SrAg₂GeS₄ in Ama2 by hybrid DFT (HSE06) => computed lowest direct bandgap 2.25 eV
Cu3VSe2S2 in Cmm2 by hybrid DFT (HSE06) => computed lowest direct bandgap 2.16 eV, computed band gap with SOC 1.77 eV
NaBaP₃O₉ in P-1 by hybrid DFT (HSE06) => computed lowest direct bandgap 7.51 eV
Li₂Ta₄O₁₁ in R-3c by hybrid DFT (HSE06) => computed lowest direct bandgap 5.18 eV
LiCaH₃ in R-3c by hybrid DFT (HSE06) => computed lowest direct bandgap 3.59 eV
chalcopyrite ZnSiAs₂ in I-42d by hybrid DFT (HSE06) => computed lowest direct bandgap 1.77 eV [observed: smallest direct gap = 2.13 eV (chalcopyrite, 298 K)]
Rb₆O₂Te in Fm-3m by hybrid DFT (HSE06) => computed lowest direct bandgap 0.56 eV, computed band gap with SOC 0.55 eV
MgZnSi2P4 in I-4 by hybrid DFT (HSE06) => computed lowest direct bandgap 2.01 eV, density 2.80 g/cm^3, energy above the convex hull of competing phases 13 meV per atom
NbSiO₄ in I4₁/amd by hybrid DFT (HSE06) => computed lowest direct bandgap 2.58 eV
CsSi₂O₄(OH) in C2/m by hybrid DFT (HSE06) => computed lowest direct bandgap 6.32 eV
Cu2CdSnTe2S2 in C2 by hybrid DFT (HSE06) => computed lowest direct bandgap 0.89 eV, computed band gap with SOC 0.79 eV
HgCd₂Te₃ in Cc by hybrid DFT (HSE06) => computed lowest direct bandgap 0.95 eV